{"compound": "BaPtZn", "space_group": "P-6m2, #187", "method": "HSE06", "calculated band-gap energy [eV]": 0.00}
{"compound": "YSc5N6", "space_group": "P2/m, #10", "method": "r2SCAN", "calculated band-gap energy [eV]": 0.31}
{"compound": "CdHgTe2", "space_group": "P21/c", "method": "HSE06+D3(BJ)", "calculated band-gap energy [eV]": 1.23}
{"compound": "InTeS(100) slab", "space_group": "Cmcm, #63", "system": "7.8 Å thick film", "method": "HSE06", "calculated band-gap energy [eV]": 0.00}
{"compound": "LaNiIn(10-10) slab", "space_group": "P-62m, #189", "system": "12.8 Å thick film", "method": "PBEsol", "calculated band-gap energy [eV]": 0.00}
{"compound": "NaTaBr6", "space_group": "C2/m, #12", "system": "2D slab, 1L", "method": "rVV10", "calculated band-gap energy [eV]": 1.86}
{"compound": "LiBaGaP2(110) slab", "space_group": "C2/m, #12", "system": "7.6 Å thick film", "method": "HISS+SOC", "calculated band-gap energy [eV]": 1.79}
{"compound": "VCo2B4", "space_group": "Immm, #71", "method": "HSE06", "calculated band-gap energy [eV]": 0.00}